Computed values

formula & space group & case & functional & remark & result \\
\hline
LaAgOSe & P4/nmm & +2% uniaxial strain along [001], other dimensions held & r2SCAN+D3(BJ)-ATM & - & lowest optical phonon at the zone centre (negative if imaginary) 39.09 cm⁻¹; mean electronic relative permittivity 6.697; long-wavelength refractive index (mean over directions) 2.588 \\
TaW3 & Immm & -1% biaxial strain in the (001) plane & PET-OMAD-S (machine-learned potential) & without LO-TO splitting & highest zone-center phonon frequency 217 cm-1 \\
LuMgPO & R-3m & - & DFT (PBEsol) & - & lowest optical phonon at the zone centre (negative if imaginary) 84.66 cm⁻¹; mean electronic relative permittivity 7.078; long-wavelength refractive index (mean over directions) 2.660; birefringence (extraordinary less ordinary index) 0.063 \\
hexagonal C2 In1 Nb4 Si1 & P$\bar{6}$m2, no. 187 & - & MACE-MPA-0 (machine-learned potential) & - & volume 15.1 Å³/atom \\